Calculated properties

* Al1 N1, [1-100]–[0001] shear strain: +2.25%: HSE06@PBE calculated band gap 5.51 eV; vs observed: unstrained Al1 N1 (P63mc): band gap = 6.1 eV (direct)
* Au1 Co1 Sn2 [P3m1], +1.5% (0001) biaxial strain, out-of-plane dimension fixed: r²SCAN density of states within about 0.4 eV of the Fermi level 0.652 states/eV per atom